LuBi(BO3)2 (R-3) | HSE | ΔEf: -2.52 eV per atom
MgCo7B16O32 (C2) | r2SCAN+U | net magnetization: 0.05 μB per atom
ordered Ta0.5Nb2.5C2(100) surface (C2/m) | RPA, on RPBE's structures | RPA adsorption energy of CO: -4.01 eV
Zr4NbC5 (I4/mmm) | r²SCAN | net magnetization: 0.00 μB per atom
ZrMoO4 (P2/c) | r2SCAN+U+rVV10 (remark: the magnetic order is undecided) | net magnetization: 0.33 μB per atom
Zr3CoGa3 (Cmcm) | r²SCAN | site magnetic moment (max.): 1.57 Bohr magnetons | saturation magnetisation μ_0M_s: 0.00 T | spin polarization ratio at the Fermi energy (absolute value): 0.00 % | energy change from FM to the most stable non-FM ordering: -29 meV per magnetic atom
Bi2Si2O7 (C2/m) | HSE | volume: 13.9 Å³/atom
AgScS2 (R3m) | r2SCAN+rVV10 | ΔEf: -1.43 eV per atom
ZnGa4As4S (R3m) | HSE | calculated minimum direct energy gap: 1.50 eV
lanthanum oxybromide (P4/nmm) | HSE | ΔEf: -3.17 eV per atom
CaMgAl(013) surface (Imma) | r²SCAN | workfunction: 3.37 eV
PrFeCo4 (P-6m2) | r²SCAN | ΔEf: -0.01 eV per atom